La$_{3}$Co$_{2}$Ge$_{4}$ in C2/m, no. 12, (010) face, 8.3 Å film / HISS / work function φ 3.44 eV
MgTi4O8 in F-43m, (001) surface, 8.4 Å film / DFT (LDA) / work function φ 3.76 eV
Sc$_{4}$Ni$_{2}$GaGe$_{4}$ in C2/m, no. 12, (110) face, 3.8 Å film / DFT-HSE06 / work function φ 3.67 eV
FeNiGe in P6$_{3}$/mmc, no. 194, (10-10) face, 10.4 Å film / optB88-vdW (remark: not the ground state) / work function φ 4.87 eV
HfAgGe2 in P4/nmm, (100) surface, 9.6 Å film / DFT-HSE06 / work function φ 4.52 eV
CaY2As2 in P4/mbm, (100) surface, 7.8 Å film / optB88-vdW (remark: doubtful) / work function φ 3.05 eV
Fe$_{3}$Si$_{4}$ in C2/m, no. 12, (010) face, 3.6 Å film / HISS / work function φ 4.39 eV
LiBi in P4/mmm, no. 123, (110) face, 11.8 Å film / DFT-PBEsol (remark: doubtful) / work function φ 4.00 eV